DFT-r2SCAN run on TaSi2 in P3212 finished: cell length a = 4.781 angstrom, c-axis length = 6.560 angstrom
DFT-PBEsol run on Ni-Ag-Cu compound NiAgCu2 in P4mm, (110) facet, 7.6 Å thick film finished: density of states within about 0.2 eV of the Fermi energy = 0.646 states/eV per atom
r2SCAN+rVV10 run on TiSnSSe3 in Pm, 2D sheet, 2-layer slab finished: calculated E_gap = 0.0 eV
revPBE run on ordered Mg0.5Zn0.5O in P4/mmm, (110) facet, 8.5 Å thick film finished: surface energy = 0.8 J/m^2
PW91 run on La-Sn compound La3Sn7 in Cmmm, (100) facet, 6.8 Å thick film finished: density of states within about 0.2 eV of the Fermi energy = 0.596 states/eV per atom
DFT-PBE run on PbBrI in R3m, 2D sheet, 3-layer slab (remark: doubtful) finished: EA = 3.8 eV
DFT (LDA) run on Cd3Br4Cl2 in P-1, 2D sheet, 1 ML (remark: doubtful) finished: directionally averaged hole effective mass (harmonic mean) = 1.421 mₑ
DFT-PBEsol run on Zn2CdHgS4 in P-42m finished: CBM effective mass = 0.12 mₑ